r²SCAN+rVV10 run on amorphous Al2O3 with 7.2 F per nm², surface Al atom (bonded to 4 O and F, and to O of the adsorbate; 1.7 Å below the adsorbate-free surface's top heavy atom) beside intact adsorbed hexafluoroacetylacetone (enol), coverage 0.90 per nm² (remark: one small patch, and a learned potential made the glass; the surface is metastable, as it has a lower form) finished: shortest bond length Al-O = 1.82 Å, longest bond length Al-O = 2.16 Å, bond length Al-F = 1.83 Å, bond length Al-O (to the adsorbate) = 1.86 Å